DFT-HSE06 gives a complex of a Be substitutional on Al and a Mg substitutional on Al in wurtzite aluminum nitride [P63mc, No. 186] (charge -1, spin 1/2, about Cs symmetry) a summed spin population Σρ(Al) of 0.00 electrons, a summed spin population Σρ(Be) of -0.01 electrons, a summed spin population Σρ(Mg) of 0.03 electrons and a summed spin population Σρ(N) of 0.97 electrons.
DFT-HSE06 gives Si on Al's site next to interstitial H in θ-Al2O3 [C2/m] (charge +1, spin 1/2, on the Al site with 4 O at a mean 1.77 Å, about C1 symmetry) (remark: this charge is never the stable one) a summed spin population Σρ(Al) of 0.05 electrons, a summed spin population Σρ(H) of 0.47 electrons, a summed spin population Σρ(O) of 0.43 electrons and a summed spin population Σρ(Si) of 0.05 electrons.